With HSE06 ΔSCF on r²SCAN+rVV10 geometries, we obtain for a surface O atom (bonded to 2 Zr; accepting an H bond from N; 0.4 Å below the adsorbate-free surface's top heavy atom) beside reacted Hf(NEtMe)4 (turned into C12H33HfN4 (with H from the slab, on O and Zr)) on surface-hydroxylated m-ZrO2(-111) (4.5 OH_br/nm²) (coverage 0.75 per nm²) (remark: its lab check passed, but had no case like this; other products may be lower) an O 1s core-electron binding energy (CEBE) from the adsorbate-free substrate's vacuum level on a scale anchored to one measured line of 533.63 eV and an EB(O 1s) − EB(substrate O 1s) of -1.01 eV.
With r²SCAN+rVV10, we obtain for a freestanding HfO2 membrane with (110) faces and 8 cation layers, derived from the tetragonal P42/nmc polymorph (indexed on a 3.6 × 3.6 × 5.2 Å cell, in-plane lattice relaxed, with areas as cut, bare) (remark: not checked against measurements) a surface energy per unit area (mean of both faces) of 2.1 J/m2, a ΔE vs. bulk monoclinic (P21/c) of 548.1 meV per cation, an E(parent bulk) − E(monoclinic P21/c bulk) of 127.8 meV per cation and a size of the vacuum-level shift from one face to the other of 0.02 eV.
With B2GP-PLYP-D3(BJ)//ωB97X-D3(BJ), we obtain for gaseous Sn(OH)3 (name: trihydroxotin) (remark: not checked against measurements) a vertical ionisation energy (VIE) of 9.01 eV, an ionization energy (adiabatic) of 8.05 eV, an EA_vert of 2.24 eV, an adiabatic electron affinity of 3.02 eV and a vertical electron detachment energy of the anion of 3.62 eV.
Calculations on a chlorine interstitial in GaN (in the lowest form on its migration path) with PBEsol (remark: a rival form or path lies close; not checked against measurements) yield a charge-state +1 relaxation volume, Fermi level pinned to the valence band edge of 18.7 Å³ and a relaxation volume at charge +1, Fermi level at the bottom of the conduction band of 24.3 Å³.
With r²SCAN+rVV10//rev-vdW-DF2, we obtain for the reaction Al(N(CH3)2)(CH3)* → Al(N(CH3)2)* + CH3* on Mo(321) (remark: the same calculation in rev-vdW-DF2 missed its lab check) an activation energy (Ea) relative to the adsorbed reactant state of 0.11 eV.
With PBE0-D3(BJ), we obtain for gaseous WOF4 a r(W–F) between the central atom and the ligand of 1.843 angstrom, a r(W–O) between the central atom and the ligand of 1.666 angstrom, an IAO atomic charge at the W center of 2.30 e and a Bader partial charge on the central tungsten atom of 3.28 e.
With r²SCAN-D4/SMD//B3LYP-D4, we obtain for the aqueous cleavage of the Sn-O bond of Sn(OH)3-OZn(OH)(H2O)2 (a cluster model of an oxide of In, Ga, Zn or Sn, such as IGZO or ITO) by water (3 further explicit waters, in pure water, hydrolysis) (remark: this method missed its lab check; the change with temperature is unreliable; the metal has fewer neighbors than in many solids, so may react far more easily than its film; the metal may hold too few waters; ωB97M-V's barriers on metals are below measured ones; forms with a further bridge, which can be much lower, were left out) a log10 of the Eyring rate constant per bond (s⁻¹) in pure water at 80 °C of 4.7 and a log10 of the Eyring rate constant per bond (s⁻¹) in pure water at 160 °C of 6.1.
With rev-vdW-DF2, we obtain for an antiparallel-stacked PtSe2 bilayer (interlayer sliding, AbC AcB → AbC BaC) (at -2% biaxial strain, sites lettered from the bottom, anions in capitals) (remark: not checked against measurements) a cell parameter a (kept at the isolated-layer value, including the applied strain) of 3.639 angstrom, a change in the electrostatic potential jump, upper minus lower vacuum of -161.9 mV, an out-of-plane 2D switchable polarisation (magnitude of ΔPz/2) of 0.717 pC/m, a monolayer 2D elastic constant C11 of 74.2 N/m and a monolayer 2D elastic constant C12 of 23.8 N/m.